Calculated properties

Within r2SCAN, Mg3As2P4 (P-43m) is found to have an energy of formation of -0.16 eV per atom.